First-principles data

r2SCAN run on alpha-quartz SiO2 (space group P3221), S on O's site next to Sn on Si's site, net spin 0 μB at charge +2 and 1 μB at charge +1, in a metastable form at charge +1 (remark: it has rearranged away from the named sites; one charge is never the lowest (negative U); such values missed their lab check) finished: relaxation energy (charge +2, from the geometry of charge +1) = 1.38 eV, relaxation energy (charge +1, from the geometry of charge +2) = 1.78 eV
r2SCAN run on 4H-silicon carbide (space group P6₃mc, no. 186), F dopant on a C site next to a Ti dopant on a Si site, 4H polytype, charge -1, on the C site with 4 Si at 1.89 Å and the Si site with 4 C at 1.89 to 1.90 Å, atom: Ti with 3 C at 2.00 to 2.13 Å and 1 F at 2.04 Å, part of the defect finished: Bader charge of Ti (ground state) = 1.67 e
PBEsol on HSE06 geometries run on monoclinic zirconium oxide, Al dopant on a Zr site next to a Sc dopant on a Zr site, charge -1, spin 1/2, about C1 symmetry, nucleus: O with 1 Al at 2.05 Å, 1 Zr at 2.31 Å and 1 Sc at 2.37 Å, with the most spin (remark: this charge is never the stable one) finished: isotropic ¹⁷O hyperfine coupling a = -26.1 MHz, axial ¹⁷O hyperfine coupling b (A∥ = a + 2b) = -98.6 MHz, quadrupole coupling eQVzz/h of ¹⁷O = -10.5 MHz, net spin on the atom (in its Voronoi cell) = 0.688 electrons
HSE06 ΔSCF on r2SCAN geometries run on In-Ga-Zn oxide (amorphous, 5:1:3 metal atomic ratio), O atom (neighbours Ga at 1.81 Å (which has 3 O), Zn at 1.97 Å (4 O), In at 2.09 Å (6 O); 1.98 Å from the defect) at an O vacancy holding one H (charge -1; as H on metal; the missing O was bonded to 1 In, 1 Ga and 1 Zn; nearest metals Zn at 1.5 Å, In at 2.1 Å, Ga at 2.5 Å, Zn at 3.3 Å and Zn at 3.4 Å) (remark: not checked against measurements; a learned potential made the glass; it may ionize in a larger cell; metals trap two of the electrons, and in HSE06 such forms are almost never as stable as charge +1; without the cell's charged background, about 0.2 eV higher per unit of positive charge) finished: core-level O 1s binding-energy shift (relative to its element's mean in the defect-free film) = -0.98 eV